{"formula": "ordered ZnSn₀.₅Ge₀.₅N₂", "sg": "Pmn2₁", "xc": "r2SCAN meta-GGA", "E_hull [meV per atom]": 11, "cohesion energy [eV per atom]": 3.86, "mass density [g cm⁻³]": 6.36, "heat of formation with spin-orbit effects included [eV per atom]": -0.199}